Calculations on the (100) facet of Zn5Ag2Ni (#139) (10.0 Å thick layer) with HSE yield a WF of 4.26 eV.

With r²SCAN, we obtain for the (100) surface of B3N2As (I-4m2) (4.2 Å film) a WF of 4.77 eV.

Calculations on the (001) facet of CoZr3Si2 (#62) (10.3 Å thick layer) with HSEsol yield a WF of 4.11 eV.

Calculations on the (001) facet of Fe2NiSe4 (#12) (10.4 Å thick layer) with GGA-PBEsol yield a WF of 4.93 eV.

With r2SCAN+SOC, we obtain for the (10-10) facet of In4ScY2La (#166) (7.6 Å thick layer) a WF of 3.26 eV.

With N12, we obtain for the (10-11) facet of Ca4S3 (#166) (3.4 Å thick layer) a WF of 2.71 eV.

Calculations on the (100) surface of LaNi2Si2 (P4/nmm) (4.0 Å film) with r2SCAN+rVV10 yield a WF of 3.67 eV.

With GGA-PBEsol, we obtain for a (0001) film of Pt2AuSn4 (about 9 Å thick (on the ordered crystal's own axes), with Ge for the outermost Sn) a WF of 4.55 eV.

With HSE, we obtain for a film, in (100) orientation, of CoIr3 (thickness of about 8 Å, with substitution of the outermost Co by Ni) (remark: doubtful) a WF of 5.22 eV.

With DFT-LDA, we obtain for the (001) facet of K2NiF4-type CoK2F4 (6.5 Å thick layer) a WF of 2.74 eV.

With r²SCAN, we obtain for the (10-10) facet of Al5Ga (#164) (4.9 Å thick layer) a WF of 4.23 eV.

Calculations on the (100) facet of orthorhombic MoB (7.8 Å thick layer) with HSE yield a WF of 4.36 eV.

With HSE, we obtain for the (110) surface of YTi2Co3 (P4/mmm) (10.5 Å film) a WF of 3.79 eV.

With LAK, we obtain for the (110) facet of AuRuTa (#107) (9.3 Å thick layer) a WF of 4.76 eV.

Calculations on a film, in (001) orientation, of GaRuO4 (thickness ≈ 8 Å, indexed as {101} in the underlying tetragonal cell, S substituted for the outermost O) with HSE yield a WF of 5.60 eV.

With HSE, we obtain for the (0001) facet of Ni3Co4 (#176) (4.0 Å thick layer) (remark: doubtful) a WF of 4.26 eV.